{"formula": "rhombohedral CaPuCl6", "sg": "R-3", "xc": "r2SCAN+rVV10 shifted to the HSE06 gap", "E_onset (direct absorption, α = 1/μm) [eV]": 2.85, "calculated blueshift of the absorption onset from the bandgap [eV]": 0.15, "E_onset (direct absorption, α = 10/μm) [eV]": 3.79, "direct optical absorption coefficient α at λ = 589 nm [per μm]": 0.00, "photovoltaic efficiency limit of a 0.5 μm film from direct optical transitions [%]": 4.8}
{"formula": "monoclinic Na2Cr2SnS6", "sg": "C2/m", "xc": "r2SCAN shifted to the HSE06 gap", "E_onset (direct absorption, α = 1/μm) [eV]": 2.81, "calculated blueshift of the absorption onset from the bandgap [eV]": 0.23, "E_onset (direct absorption, α = 10/μm) [eV]": 3.01, "direct optical absorption coefficient α at λ = 589 nm [per μm]": 0.00, "photovoltaic efficiency limit of a 0.5 μm film from direct optical transitions [%]": 6.4}
{"formula": "trigonal TlBaPuCl6", "sg": "P-31c", "xc": "r2SCAN+rVV10 shifted to the HSE06 gap", "E_onset (direct absorption, α = 1/μm) [eV]": 5.52, "calculated blueshift of the absorption onset from the bandgap [eV]": 1.93, "E_onset (direct absorption, α = 10/μm) [eV]": 6.07, "direct optical absorption coefficient α at λ = 589 nm [per μm]": 0.00, "photovoltaic efficiency limit of a 0.5 μm film from direct optical transitions [%]": 0.1}
{"formula": "C5H9Br3O2", "sg": "P21/m", "xc": "r2SCAN+rVV10 shifted to the HSE06 gap", "E_onset (direct absorption, α = 1/μm) [eV]": 4.41, "calculated blueshift of the absorption onset from the bandgap [eV]": 0.43, "E_onset (direct absorption, α = 10/μm) [eV]": 5.83, "direct optical absorption coefficient α at λ = 589 nm [per μm]": 0.00, "photovoltaic efficiency limit of a 0.5 μm film from direct optical transitions [%]": 0.0}
{"formula": "triclinic C11H8ClN3O", "sg": "P-1", "xc": "r2SCAN+rVV10 shifted to the HSE06 gap", "E_onset (direct absorption, α = 1/μm) [eV]": 3.24, "calculated blueshift of the absorption onset from the bandgap [eV]": 0.07, "E_onset (direct absorption, α = 10/μm) [eV]": 3.47, "direct optical absorption coefficient α at λ = 589 nm [per μm]": 0.00, "photovoltaic efficiency limit of a 0.5 μm film from direct optical transitions [%]": 2.5}
{"formula": "monoclinic C22H18O8Zn", "sg": "C2", "xc": "r2SCAN+rVV10 shifted to the HSE06 gap", "E_onset (direct absorption, α = 1/μm) [eV]": 3.12, "calculated blueshift of the absorption onset from the bandgap [eV]": 0.01, "E_onset (direct absorption, α = 10/μm) [eV]": 3.14, "direct optical absorption coefficient α at λ = 589 nm [per μm]": 0.00, "photovoltaic efficiency limit of a 0.5 μm film from direct optical transitions [%]": 3.3}
{"formula": "rhombohedral KPd2(PO4)3", "sg": "R-3", "xc": "r2SCAN shifted to the HSE06 gap", "E_onset (direct absorption, α = 1/μm) [eV]": 2.94, "calculated blueshift of the absorption onset from the bandgap [eV]": 0.05, "E_onset (direct absorption, α = 10/μm) [eV]": 3.03, "direct optical absorption coefficient α at λ = 589 nm [per μm]": 0.00, "photovoltaic efficiency limit of a 0.5 μm film from direct optical transitions [%]": 5.3}
{"formula": "triclinic C10H20MgO12", "sg": "P-1", "xc": "r2SCAN+rVV10 shifted to the HSE06 gap", "E_onset (direct absorption, α = 1/μm) [eV]": 4.25, "calculated blueshift of the absorption onset from the bandgap [eV]": 0.00, "E_onset (direct absorption, α = 10/μm) [eV]": 4.59, "direct optical absorption coefficient α at λ = 589 nm [per μm]": 0.00, "photovoltaic efficiency limit of a 0.5 μm film from direct optical transitions [%]": 0.0}
{"formula": "RbNa2PO4", "sg": "I-42m", "xc": "r2SCAN shifted to the HSE06 gap", "E_onset (direct absorption, α = 1/μm) [eV]": 7.24, "calculated blueshift of the absorption onset from the bandgap [eV]": 1.22, "E_onset (direct absorption, α = 10/μm) [eV]": 7.76, "direct optical absorption coefficient α at λ = 589 nm [per μm]": 0.00, "photovoltaic efficiency limit of a 0.5 μm film from direct optical transitions [%]": 0.0}
{"formula": "NOClF4", "sg": "I4cm", "xc": "r2SCAN+rVV10 shifted to the HSE06 gap", "E_onset (direct absorption, α = 1/μm) [eV]": 3.95, "calculated blueshift of the absorption onset from the bandgap [eV]": 0.02, "E_onset (direct absorption, α = 10/μm) [eV]": 4.07, "direct optical absorption coefficient α at λ = 589 nm [per μm]": 0.00, "photovoltaic efficiency limit of a 0.5 μm film from direct optical transitions [%]": 0.0}
{"formula": "monoclinic C11H20Cl3NO3", "sg": "P21", "xc": "r2SCAN+rVV10 shifted to the HSE06 gap", "E_onset (direct absorption, α = 1/μm) [eV]": 5.91, "calculated blueshift of the absorption onset from the bandgap [eV]": 0.13, "E_onset (direct absorption, α = 10/μm) [eV]": 6.41, "direct optical absorption coefficient α at λ = 589 nm [per μm]": 0.00, "photovoltaic efficiency limit of a 0.5 μm film from direct optical transitions [%]": 0.0}
{"formula": "trigonal YbFeTeO6", "sg": "P-31c", "xc": "r2SCAN+U shifted to the HSE06 gap", "E_onset (direct absorption, α = 1/μm) [eV]": 4.04, "calculated blueshift of the absorption onset from the bandgap [eV]": 0.46, "E_onset (direct absorption, α = 10/μm) [eV]": 4.15, "direct optical absorption coefficient α at λ = 589 nm [per μm]": 0.00, "photovoltaic efficiency limit of a 0.5 μm film from direct optical transitions [%]": 0.0}
{"formula": "KDP-type ammonium dihydrogen arsenate", "xc": "r2SCAN shifted to the HSE06 gap", "E_onset (direct absorption, α = 1/μm) [eV]": 6.73, "calculated blueshift of the absorption onset from the bandgap [eV]": 0.40, "E_onset (direct absorption, α = 10/μm) [eV]": 7.28, "direct optical absorption coefficient α at λ = 589 nm [per μm]": 0.00, "photovoltaic efficiency limit of a 0.5 μm film from direct optical transitions [%]": 0.0}
{"formula": "Sr2HCl2F", "sg": "P-4m2", "xc": "r2SCAN shifted to the HSE06 gap", "E_onset (direct absorption, α = 1/μm) [eV]": 5.64, "calculated blueshift of the absorption onset from the bandgap [eV]": 0.06, "E_onset (direct absorption, α = 10/μm) [eV]": 6.65, "direct optical absorption coefficient α at λ = 589 nm [per μm]": 0.00, "photovoltaic efficiency limit of a 0.5 μm film from direct optical transitions [%]": 0.0}
{"formula": "monoclinic Li5ReO6", "sg": "C2/m", "xc": "r2SCAN shifted to the HSE06 gap", "E_onset (direct absorption, α = 1/μm) [eV]": 3.82, "calculated blueshift of the absorption onset from the bandgap [eV]": 0.21, "E_onset (direct absorption, α = 10/μm) [eV]": 3.97, "direct optical absorption coefficient α at λ = 589 nm [per μm]": 0.00, "photovoltaic efficiency limit of a 0.5 μm film from direct optical transitions [%]": 0.3}
{"formula": "LiCdPuO5", "sg": "C2/c", "xc": "r2SCAN shifted to the HSE06 gap", "E_onset (direct absorption, α = 1/μm) [eV]": 2.99, "calculated blueshift of the absorption onset from the bandgap [eV]": 0.18, "E_onset (direct absorption, α = 10/μm) [eV]": 3.22, "direct optical absorption coefficient α at λ = 589 nm [per μm]": 0.00, "photovoltaic efficiency limit of a 0.5 μm film from direct optical transitions [%]": 4.8}
{"formula": "monoclinic PuBrCl2", "sg": "Cc", "xc": "r2SCAN+rVV10 shifted to the HSE06 gap", "E_onset (direct absorption, α = 1/μm) [eV]": 3.35, "calculated blueshift of the absorption onset from the bandgap [eV]": 0.08, "E_onset (direct absorption, α = 10/μm) [eV]": 3.85, "direct optical absorption coefficient α at λ = 589 nm [per μm]": 0.00, "photovoltaic efficiency limit of a 0.5 μm film from direct optical transitions [%]": 2.0}
{"formula": "monoclinic C16H16BrNO5", "sg": "P21", "xc": "r2SCAN+rVV10 shifted to the HSE06 gap", "E_onset (direct absorption, α = 1/μm) [eV]": 4.27, "calculated blueshift of the absorption onset from the bandgap [eV]": 0.07, "E_onset (direct absorption, α = 10/μm) [eV]": 4.27, "direct optical absorption coefficient α at λ = 589 nm [per μm]": 0.00, "photovoltaic efficiency limit of a 0.5 μm film from direct optical transitions [%]": 0.0}
{"formula": "monoclinic C16H14Cl2CuN4S2", "sg": "P21/c", "xc": "r2SCAN+rVV10 shifted to the HSE06 gap", "E_onset (direct absorption, α = 1/μm) [eV]": 3.39, "calculated blueshift of the absorption onset from the bandgap [eV]": 0.34, "E_onset (direct absorption, α = 10/μm) [eV]": 4.54, "direct optical absorption coefficient α at λ = 589 nm [per μm]": 0.00, "photovoltaic efficiency limit of a 0.5 μm film from direct optical transitions [%]": 2.0}
{"formula": "rhombohedral Ra3SeO6", "sg": "R-3", "xc": "r2SCAN shifted to the HSE06 gap", "E_onset (direct absorption, α = 1/μm) [eV]": 5.10, "calculated blueshift of the absorption onset from the bandgap [eV]": 0.79, "E_onset (direct absorption, α = 10/μm) [eV]": 5.58, "direct optical absorption coefficient α at λ = 589 nm [per μm]": 0.00, "photovoltaic efficiency limit of a 0.5 μm film from direct optical transitions [%]": 0.0}
{"formula": "monoclinic potassium chlorate", "xc": "r2SCAN shifted to the HSE06 gap", "E_onset (direct absorption, α = 1/μm) [eV]": 7.19, "calculated blueshift of the absorption onset from the bandgap [eV]": 0.01, "E_onset (direct absorption, α = 10/μm) [eV]": 7.38, "direct optical absorption coefficient α at λ = 589 nm [per μm]": 0.00, "photovoltaic efficiency limit of a 0.5 μm film from direct optical transitions [%]": 0.0}
{"formula": "triclinic C32H24N6O2", "sg": "P-1", "xc": "r2SCAN+rVV10 shifted to the HSE06 gap", "E_onset (direct absorption, α = 1/μm) [eV]": 3.94, "calculated blueshift of the absorption onset from the bandgap [eV]": 0.02, "E_onset (direct absorption, α = 10/μm) [eV]": 4.03, "direct optical absorption coefficient α at λ = 589 nm [per μm]": 0.00, "photovoltaic efficiency limit of a 0.5 μm film from direct optical transitions [%]": 0.0}
{"formula": "Nd2MgSnO6", "sg": "P21/c", "xc": "r2SCAN shifted to the HSE06 gap", "remark": "4f levels left out", "E_onset (direct absorption, α = 1/μm) [eV]": 5.98, "calculated blueshift of the absorption onset from the bandgap [eV]": 0.11, "E_onset (direct absorption, α = 10/μm) [eV]": 6.42, "direct optical absorption coefficient α at λ = 589 nm [per μm]": 0.00, "photovoltaic efficiency limit of a 0.5 μm film from direct optical transitions [%]": 0.0}
{"formula": "C36H30Cl4O2P2Ti", "sg": "P-1", "xc": "r2SCAN+rVV10 shifted to the HSE06 gap", "E_onset (direct absorption, α = 1/μm) [eV]": 3.75, "calculated blueshift of the absorption onset from the bandgap [eV]": 0.12, "E_onset (direct absorption, α = 10/μm) [eV]": 3.89, "direct optical absorption coefficient α at λ = 589 nm [per μm]": 0.00, "photovoltaic efficiency limit of a 0.5 μm film from direct optical transitions [%]": 0.4}